First-principles data

Y2W3Si4 (space group Pnma) was studied in r2SCAN, where its cell volume per atom equals 16.7 Å³/atom.
Within r2SCAN, the (10-10) face of Hf6ON2 (space group P-31m) is found to have a specific surface energy of 2.05 J/m².
Within r2SCAN+rVV10, the (102) face of ZnAg2SiTe4 (space group I-4) (remark: a learned potential puts a cut that couldn't be used 0.08 J/m² lower) is found to have a semilocal EA of 4.15 eV and an ionisation energy I at the semilocal level of 5.25 eV.
HgTl2SiTe4 (space group I-42m) was studied in HSE06, where its computed energy gap equals 0.88 eV.
Within HSE06, on the structure from r2SCAN+U, of the electrons alone, at long wavelengths, Ni3MgO4 (space group Pm-3m) is found to have a birefringence of 0.000 and a real part of the refractive index of 2.146.
Within HSE06, BaPo (space group Fm-3m) is found to have a computed energy gap of 2.10 eV.
W5Li7O16 (space group Cm) was studied in r2SCAN, where its cell volume per atom equals 10.1 Å³/atom.
chalcopyrite AlCuTe2 (face: (0 0 1)) was studied in r2SCAN, where its (001) surface energy (lowest-energy termination) equals 0.382 J/m².
Zn7Mg24PbTe32 (space group P-43m) was studied in HSEsol, where its computed electronic band gap Eg with SOC included equals 1.85 eV, its D_calc equals 4.28 g/cc and its ΔE vs. competing phases equals 26 meV atom⁻¹.
Within r2SCAN+rVV10, carbon at an interstitial site (C_i) in ordered Cd0.875Zn0.125Te (space group F-43m) (remark: with the framework broken) is found to have a binding energy (BE) of one additional C atom of -5.01 eV.
Ag2Mg9Sr (space group I4_1/amd) was studied in r2SCAN, where its cell volume per atom equals 23.3 Å³/atom.
Within r2SCAN, Sr2SiTe2Se2 (space group P2_1/m) is found to have a modulus of rigidity of 16 GPa and an elastic modulus of 42 GPa.